Calculated properties

| Crystal | Space group | Method | Result |
|---|---|---|---|
| FeMn5 | #65 | r2SCAN | 1D u_rms(Mn) at 0 K 0.044 Å; 1D u_rms(Fe) at 0 K 0.042 Å |
| Sr3Li4Si2N6 | #12 | r2SCAN | 1D u_rms(Li) at 0 K 0.080 Å; 1D u_rms(Sr) at 0 K 0.043 Å; 1D u_rms(Si) at 0 K 0.041 Å; 1D u_rms(N) at 0 K 0.056 Å |
| Lu2MnSe4 | Fd-3m | r²SCAN+rVV10 | 1D u_rms(Lu) at 0 K 0.036 Å; 1D u_rms(Mn) at 0 K 0.049 Å; 1D u_rms(Se) at 0 K 0.043 Å |
| Ca2GeO4 | #70 | r2SCAN | 1D u_rms(Ca) at 0 K 0.047 Å; 1D u_rms(Ge) at 0 K 0.036 Å; 1D u_rms(O) at 0 K 0.059 Å |
| rocksalt InAs | - | r2SCAN | 1D u_rms(In) at 0 K 0.044 Å; 1D u_rms(As) at 0 K 0.051 Å |
| GaCo4Mn3 | #139 | r2SCAN | 1D u_rms(Mn) at 0 K 0.037 Å; 1D u_rms(Co) at 0 K 0.038 Å; 1D u_rms(Ga) at 0 K 0.037 Å |
| ScYBa2S5 | #36 | r²SCAN+rVV10 | 1D u_rms(Ba) at 0 K 0.039 Å; 1D u_rms(Y) at 0 K 0.040 Å; 1D u_rms(Sc) at 0 K 0.048 Å; 1D u_rms(S) at 0 K 0.053 Å |
| RhBiS | #198 | r2SCAN | 1D u_rms(Bi) at 0 K 0.029 Å; 1D u_rms(Rh) at 0 K 0.033 Å; 1D u_rms(S) at 0 K 0.046 Å |
| larnite (Ca2SiO4) | - | r2SCAN | 1D u_rms(Ca) at 0 K 0.048 Å; 1D u_rms(Si) at 0 K 0.041 Å; 1D u_rms(O) at 0 K 0.059 Å |
| YZr2F11 | Ibam | r2SCAN | 1D u_rms(Y) at 0 K 0.034 Å; 1D u_rms(Zr) at 0 K 0.032 Å; 1D u_rms(F) at 0 K 0.068 Å |
| spinel CdHo2S4 | - | r²SCAN+rVV10 | 1D u_rms(Ho) at 0 K 0.036 Å; 1D u_rms(Cd) at 0 K 0.043 Å; 1D u_rms(S) at 0 K 0.051 Å |
| sillenite TiBi12O20 | - | r2SCAN | 1D u_rms(Bi) at 0 K 0.034 Å; 1D u_rms(Ti) at 0 K 0.042 Å; 1D u_rms(O) at 0 K 0.064 Å |
| SrZn(OH)4·H2O | #2 | r2SCAN | 1D u_rms(Sr) at 0 K 0.045 Å; 1D u_rms(Zn) at 0 K 0.049 Å; 1D u_rms(O) at 0 K 0.070 Å; 1D u_rms(H) at 0 K 0.142 Å |
| InPtSr | #62 | r2SCAN | 1D u_rms(Sr) at 0 K 0.044 Å; 1D u_rms(Pt) at 0 K 0.036 Å; 1D u_rms(In) at 0 K 0.039 Å |
| antiperovskite Nd3InN | Pm-3m | r2SCAN | 1D u_rms(Nd) at 0 K 0.037 Å; 1D u_rms(In) at 0 K 0.041 Å; 1D u_rms(N) at 0 K 0.059 Å |
| Mn2SnS4 | Cmmm | r2SCAN | 1D u_rms(Mn) at 0 K 0.052 Å; 1D u_rms(Sn) at 0 K 0.037 Å; 1D u_rms(S) at 0 K 0.051 Å |
| MgCa2SbAs | #36 | r²SCAN+rVV10 | 1D u_rms(Ca) at 0 K 0.055 Å; 1D u_rms(Mg) at 0 K 0.058 Å; 1D u_rms(Sb) at 0 K 0.039 Å; 1D u_rms(As) at 0 K 0.045 Å |
| Cu2K2GeS4 | #13 | r2SCAN | 1D u_rms(K) at 0 K 0.068 Å; 1D u_rms(Cu) at 0 K 0.059 Å; 1D u_rms(Ge) at 0 K 0.043 Å; 1D u_rms(S) at 0 K 0.055 Å |
| Cd3Gd2Ba4S10 | #36 | r²SCAN+rVV10 | 1D u_rms(Ba) at 0 K 0.040 Å; 1D u_rms(Gd) at 0 K 0.036 Å; 1D u_rms(Cd) at 0 K 0.046 Å; 1D u_rms(S) at 0 K 0.054 Å |
| WBa2O5 | #62 | r2SCAN | 1D u_rms(Ba) at 0 K 0.038 Å; 1D u_rms(W) at 0 K 0.029 Å; 1D u_rms(O) at 0 K 0.062 Å |
| Co2GeO4 | #166 | r²SCAN+U | 1D u_rms(Co) at 0 K 0.039 Å; 1D u_rms(Ge) at 0 K 0.033 Å; 1D u_rms(O) at 0 K 0.053 Å |
| B2 TlLa | - | r2SCAN | 1D u_rms(La) at 0 K 0.044 Å; 1D u_rms(Tl) at 0 K 0.044 Å |
| PtAsS4 | #12 | r²SCAN+rVV10 | 1D u_rms(Pt) at 0 K 0.029 Å; 1D u_rms(As) at 0 K 0.041 Å; 1D u_rms(S) at 0 K 0.050 Å |
| Cs3Al2F9 | P63/mmc | r2SCAN | 1D u_rms(Cs) at 0 K 0.048 Å; 1D u_rms(Al) at 0 K 0.051 Å; 1D u_rms(F) at 0 K 0.067 Å |